DFT results

cubic perovskite KZnF₃ (space group Pm-3m) by vdW-DF-C09 => mean electron mass 0.44 electron masses